Computed values

According to TASK, an N vacancy near the interface of SiO2 on Si3N4 (model 2) (a-Si3N4 side, 4.9 Å from interface 2, site with 3 Si nearest neighbors) (remark: one site in one model; the same calculation in HSE06 missed its lab check) has a transition level above valence band of amorphous Si3N4 (+1/-1) of 1.98 eV.